Q: What does DFT (PBE) give for ordered Sr0.5Ca0.5O (#123) (remark: doubtful: it includes the strain energy of another functional's geometry)?
A: The enthalpy of mixing ΔH_mix from the Fm-3m end members SrO and CaO is 48.25 meV per atom.